First-principles data

## millerite (NiS) in R3m
DFT-PBEsol results
lattice constant a: 9.409 Å
lattice constant c: 3.094 Å
density: 5.718 g/cm³
mean distance to the nearest neighbour: 2.210 Å
shortest distance between two atoms: 2.210 Å
experimental value: a = 9.612 Å (millerite), density = 5.5 g/cm³ (millerite, given as specific gravity)

## SnSi3C4 in P3m1, (11-20) surface, 4.8 Å film
DFT-PBE results
work function: 4.8 eV

## rhombohedral ordered AlTe0.5Se0.5 in R3m, sheet, thickness of 3 layers
HSE03 results
remark: doubtful
electron affinity: 3.5 eV

## trigonal Pt2STe2Se in P3m1
PBE+D3(BJ) results
density: 10.04 g/cm³
mean distance to the nearest neighbour: 2.576 Å
lattice constant a: 3.879 Å
lattice constant c: 9.595 Å
mean distance from Se to its 3 nearest neighbours: 2.575 Å
mean distance from Te to its 3 nearest neighbours: 2.640 Å

## trigonal ordered W0.5Mo0.5Al5 in P312, Hg substituting for Al (site 4 of 5), 1/30 substitution
DFT-PBEsol results
density of states within about 0.4 eV of the Fermi level: 0.206 states/eV per atom

## h-MgO in P63/mmc, (10-10) surface, 12.2 Å film
MACE-MPA-0 (machine-learned potential) results
surface energy: 1.0 J/m2
experimental value: MgO (Fm-3m): mean surface energy = 1.04 J/m² (powder, heat of solution)

## trigonal SnSSe in P3m1, sheet, thickness of 2 layers
DFT (LDA) results
theoretical smallest direct gap: 1.019 eV

## Cu, (110) film, about 9 Å thick, with nickel in place of the outermost copper
DFT-r2SCAN results
work function: 4.4 eV